VPd3 (space group Pm-3m, #221) by DFT-PBE (remark: not the ground state) -> ΔEf -0.23 eV atom⁻¹
vanadyl phosphate (VPO5) (space group P4/nmm, #129) by DFT-PBE (remark: doubtful: it includes the strain energy of another functional's geometry) -> ΔEf -2.14 eV atom⁻¹ [observed: VPO5 (phase not stated): formation enthalpy = -1658.5 kJ/mol (298 K)]
Li3NbS2Te2 (space group Cmm2) by PET-OMat-S (machine-learned potential) -> ΔEf -0.88 eV atom⁻¹
In6CrO12 (space group R-3, #148) by SCAN -> ΔEf -1.74 eV atom⁻¹
Hf2VMoSi4 (space group Pmmm, #47) by DFT-r2SCAN (remark: doubtful: it includes the strain energy of another functional's geometry) -> ΔEf -0.23 eV atom⁻¹
ordered In0.5Ga0.5As (space group Cm, #8) by DFT-PBEsol -> ΔEf -0.24 eV atom⁻¹
ordered PdNiGe0.5Si1.5 (space group Pm, #6) by DFT-r2SCAN (remark: doubtful: it includes the strain energy of another functional's geometry) -> ΔEf -0.39 eV atom⁻¹
MnPt6Ni5 (space group P4/mmm) by PET-OMat-S (machine-learned potential) -> ΔEf -0.15 eV atom⁻¹
4H-silicon carbide, input structure in space group P63mc by DFT-r2SCAN (remark: doubtful: it includes the strain energy of another functional's geometry) -> ΔEf -0.36 eV atom⁻¹ [observed: formation enthalpy = -66.6 kJ/mol (4H)]
ordered Ge0.5Si0.5O2 (space group P-6m2, #187) by DFT-PBEsol -> ΔEf -2.18 eV atom⁻¹
Li2LaIn (space group Fm-3m, #225) by PET-OMat-S (machine-learned potential) -> ΔEf -0.32 eV atom⁻¹
CoCu2In (space group P4/mmm, #123) by revTPSS (remark: doubtful: it includes the strain energy of another functional's geometry) -> ΔEf 0.12 eV atom⁻¹
Ti2TaPd3Ge3 (space group Amm2, #38) by DFT-PBE -> ΔEf -0.58 eV atom⁻¹
CuGaSeTe (space group I212121, #24) by DFT-PBEsol -> ΔEf -0.32 eV atom⁻¹
Ge5C (space group P3m1, #156) by DFT (LDA) (remark: doubtful: it includes the strain energy of another functional's geometry) -> ΔEf 0.44 eV atom⁻¹
La2ScTl9 (space group P-3m1, #164) by DFT-PBEsol -> ΔEf -0.32 eV atom⁻¹